Computed values

DFT-PBEsol predicts that Ga2InP3 (P3m1, trigonal) (+0.5% biaxial strain in the (0001) plane) (remark: doubtful) has an ε(0) of 13.7.

DFT-PBEsol gives byströmite (MgSb2O6) (remark: doubtful) an ε(0) of 10.7.

DFT-PBEsol predicts that ordered Sc0.25In0.25Al0.5N (P-42m, tetragonal) has an ε(0) of 10.6.

DFT-PBEsol predicts that ZnGeN2 (R-3m, rhombohedral) (remark: doubtful) has an ε(0) of 57.2.

DFT-PBEsol predicts that sulvanite-type TaCu3Se4 (+0.8% uniaxial strain along [111]) has an ε(0) of 7.7.

DFT-PBEsol predicts that pyrite-type CdS2 has an ε(0) of 14.3.

DFT-PBEsol predicts that wurtzite MgTe (+3% uniaxial strain along [1-100], other dimensions held) has an ε(0) of 8.2. As measured, unstrained MgTe (β, wurtzite, P63mc) has a static permittivity of 6.1.

DFT (LDA) predicts that SrLi2GeS4 (I-42m, tetragonal) has an ε(0) of 9.5.

DFT (LDA) gives rock-salt LiH (-1% uniaxial strain along [111]) an ε(0) of 14.1. In experiments on unstrained LiH (Fm-3m), the static permittivity is 12.9 (298 K, 7Li isotope).

DFT-PBEsol gives wurtzite AlN (P63mc) (-1.6% biaxial strain in the (10-10) plane) an ε(0) of 8.6. In experiments on unstrained AlN (P63mc), the static permittivity is 8.8 (at 10 GHz).

PBE+D3 gives NaCl-type CaTe an ε(0) of 12.6.

DFT-PBEsol predicts that ordered Mg0.5Cd0.25Zn0.25O (Pm, monoclinic) (+1% biaxial strain in the (001) plane) (remark: doubtful) has an ε(0) of 8.2.